First-principles data

With DD-r2SCAN, we obtain for Si on Hf's site next to Ta on Hf's site in HfZrO4 in Pc (an ordered alloy, in its lowest form at each charge) (remark: not checked against measurements) a charge-state +1 relaxation volume, Fermi level pinned to the valence band edge of -2.5 Å^3, a charge-state +1 relaxation volume, Fermi level pinned to the conduction band edge of -0.3 Å^3, a formation energy shift per percent of tensile biaxial (001) strain, q = +1, at E_F = E_V of -53 meV/% and a linear coefficient of E_f(ε) for uniaxial stress in the [100] direction, ε > 0 in tension, charge state +1, ε_F at the VBM of -93 meV/%.
With HSE06, we obtain for a complex of a silicon vacancy defect and tin replacing silicon (VSi–SnSi) in alpha-quartz silica (net spin moment: 0 μB for charge -2, 1 μB for charge -3) (remark: the same atoms are lower as another defect; it has rearranged away from the named sites; one charge is never the lowest (negative U); an unsure charge correction) a triple acceptor level (2-/3-) above E_v of 7.17 eV and a triple acceptor level (2-/3-) below E_c of 0.65 eV.
Calculations on a lone Y atom on otherwise adsorbate-free θ-TaN(0001) with Ta as the outermost layer with rev-vdW-DF2 yield an adatom–Ta bond length (shortest) at the lowest-barrier diffusion transition state of 2.99 Å, a transition-state height above the clean surface's topmost atom, for the lowest-barrier hop of 2.47 Å, an atoms-in-molecules (AIM) charge at the saddle point of the minimum-barrier hop of 1.03 e and an unsigned Hirshfeld spin moment of the adatom in the transition state for the easiest hop of 0.00 μ_B.
With GGA-PBEsol, we obtain for the band of the antisymmetric Si-O stretch of O bonded to Ga and Si (one mode per cell) at the reacting site after the step O-H* + O-Si(SiCl3)Cl2* → (O)2Si(SiCl3)Cl* + HCl (earlier: Si2Cl6 binds at O-H and loses Cl as HCl; SiCl3 = trichlorosilyl) on OH-terminated amorphous InGaZnO4 (6.9 OH nm⁻²) (computational cell 1.2 nm² in area) (remark: one small patch, and a learned potential made the glass; another conformer than in r2SCAN+rVV10; the product may have lower forms) an average length of the bonds undergoing the stretching vibration of 1.619 Å.